Task: estimate the HSE06 on r2SCAN geometries result for a Ga atom (bonded to 4 O; 3.13 Å from the defect) at an O vacancy (charge 0; the missing O was bonded to 3 Ga; nearest metals Ga at 1.1 Å, Ga at 1.7 Å, Ga at 2.6 Å, Ga at 3.1 Å and Ga at 3.5 Å) in Ga2O3 in the amorphous state (remark: such values missed their lab check; a learned potential made the glass).
Answer: ⁷¹Ga quadrupole coupling constant (C_Q) -13.2 MHz

Task: estimate the HSE06 on r2SCAN geometries result for a Ga atom (bonded to 4 O; 3.84 Å from the defect) at interstitial H (charge -1; as a hydroxyl; nearest metals Zn at 2.5 Å, In at 2.7 Å, Ga at 2.9 Å, In at 3.0 Å and In at 3.0 Å) in a-InGaZnO4 obtained at a quenching rate of 270 K ps⁻¹ (remark: such values missed their lab check; a learned potential made the glass; it may ionize in a larger cell; metals trap two of the electrons, and in HSE06 such forms are almost never as stable as charge +1).
Answer: ⁷¹Ga quadrupole coupling constant (C_Q) 15.5 MHz

Q: What does HSE06 on r2SCAN geometries give for a Ga atom (bonded to 4 O at 1.81 to 1.92 Å) (the higher in coupling of 2 such) in amorphous Ga-Zn oxide (Ga:Zn = 1:2) (defect-free, quenched sample 1) (remark: such values missed their lab check; a learned potential made the glass)?
A: The ⁷¹Ga quadrupole coupling constant (C_Q) is -19.5 MHz.

Q: What does r²SCAN give for a Ga atom (bonded to 5 O; 3.31 Å from the defect) at an O vacancy (charge 0; the missing O was bonded to 3 In and 1 Ga; nearest metals In at 1.7 Å, In at 2.0 Å, Ga at 2.2 Å, In at 2.7 Å and Ga at 3.3 Å) in a-In-Ga-O (cation ratio In:Ga = 2:1) (remark: such values missed their lab check; a learned potential made the glass; includes a lasting rearrangement of the glass; the sign means little, as η is near 1)?
A: The ⁷¹Ga quadrupole coupling constant (C_Q) is 15.3 MHz and the electric-field-gradient (EFG) asymmetry η is 0.92.

Task: estimate the HSE06 on r2SCAN geometries result for a Ga atom (bonded to 4 O; 3.85 Å from the defect) at an O vacancy (charge 0; the missing O was bonded to 2 Ga and 1 Zn; nearest metals Ga at 1.5 Å, Ga at 1.8 Å, Zn at 2.7 Å, Ga at 3.4 Å and Zn at 3.5 Å) in amorphous InGaZnO_x (In/Ga/Zn molar ratio 1/3/2) (remark: such values missed their lab check; a learned potential made the glass).
Answer: ⁷¹Ga quadrupole coupling constant (C_Q) -18.4 MHz

Task: estimate the LAK on r2SCAN geometries result for a Ga atom (bonded to 4 O at 1.77 to 1.87 Å) in a-Ga-Zn-O (cation ratio Ga:Zn = 5:1) (undefected host, quenched structure no. 1) (remark: such values missed their lab check; a learned potential made the glass).
Answer: ⁷¹Ga quadrupole coupling constant (C_Q) -18.2 MHz

Q: What does LAK on r2SCAN geometries give for a Ga atom (bonded to 4 O at 1.80 to 1.93 Å) (the lower in coupling of 2 such) in amorphous Ga-Zn oxide (Ga:Zn = 2:1) (defect-free, quenched sample 2) (remark: such values missed their lab check; a learned potential made the glass; the sign means little, as η is near 1)?
A: The ⁷¹Ga quadrupole coupling constant (C_Q) is -23.6 MHz.